Computed values

Formula & Symmetry & Theory & Result \\
\hline
KSr$_{2}$PuO$_{6}$ (potassium strontium plutonium oxide) & #14 & r2SCAN+U & formation energy -2.75 eV/atom \\
DyRh3Si2 & P6/mmm & DFT (r2SCAN) & electrons per atom (filled shells, Dy 5d) 2.0; band centre from the Fermi level (filled shells, Dy 5d) -2.90 eV; electrons per atom (filled shells, Rh 4d) 8.4; band centre from the Fermi level (filled shells, Rh 4d) -3.22 eV; electrons per atom (filled shells, Si 3p) 2.7; band centre from the Fermi level (filled shells, Si 3p) -4.40 eV \\
Y-Cu-Ga compound YCuGa$_{2}$ & #63 & DFT (r2SCAN) & bulk modulus 95 GPa \\
NbVW14 & Cmmm & DFT (r2SCAN) & unscreened plasma energy of free electrons 6.79 eV; least unscreened plasma energy over polarisations 6.71 eV; lowest plasmon 15.82 eV; plasmonic quality −ε1/ε2 at 633 nm 0.01; sunlight absorbed by an opaque piece 38 %; daylight through a 10 nm film 19 % \\